Calculated properties

Formula; Symmetry; Theory; net magnetization [μ_B/atom]
Mn3Ca2Sb2O12; #149; r2SCAN meta-GGA; 0.00